Simulation summary

A Si atom occupying a N lattice site (Si_N) in gallium nitride (charge 0, spin 1/2, about C1 symmetry, nucleus: Ga with 3 N at 1.95 Å and 1 Si at 2.22 Å, 2.22 Å from the atom with the most spin) was studied in HSE06 hybrid DFT (remark: the isotropic part lacks core polarization), where its isotropic hf interaction constant a of ⁶⁹Ga equals -59.9 MHz and its axial hyperfine coupling constant b of ⁶⁹Ga (with A∥ = a + 2b) equals -2.03 MHz.

Si on Ga's site next to interstitial O in beta-Ga2O3 [C2/m] (charge 0, spin 1/2, on the Ga site with 4 O at a mean 1.84 Å, about C1 symmetry, nucleus: Ga with 6 O at 1.92 to 2.09 Å, 3.38 Å from the atom with the most spin) was studied in PBEsol on HSE06 geometries (remark: this charge is never the stable one; the isotropic part lacks core polarization), where its isotropic hf interaction constant a of ⁶⁹Ga equals -22.4 MHz and its axial hyperfine coupling constant b of ⁶⁹Ga (with A∥ = a + 2b) equals 1.12 MHz.

Within r²SCAN on HSE06 geometries, the N–F complex (N_O–F_O) in IGZO [#10] (Ga and Zn ordered in rows, charge +1, spin 1/2, on the O site with 2 Ga and 2 Zn at a mean 2.03 Å and the O site with 3 In and 1 Zn at a mean 2.12 Å, about Cs symmetry, nucleus: Ga with 4 O at 1.87 to 2.21 Å and 1 N at 1.92 Å, 1.92 Å from the atom with the most spin, mean of 2 alike) (remark: the isotropic part lacks core polarization; in a test radical the isotropic part was over 25% off the all-electron value) is found to have an isotropic hf interaction constant a of ⁶⁹Ga of -127 MHz and an axial hyperfine coupling constant b of ⁶⁹Ga (with A∥ = a + 2b) of 1.62 MHz.